Simulation summary

When Ti₃Ru₂Al₃ (space group Pmm2, no. 25) (+0.8% uniaxial strain along [100]) is calculated with GGA-PBE, the volume per atom is 15 Å³/atom. When Sn₃Ge₃As₈ (space group R3̄m, no. 166) is calculated with GGA-PBE, the formation energy from the elements is 0.2 eV atom⁻¹.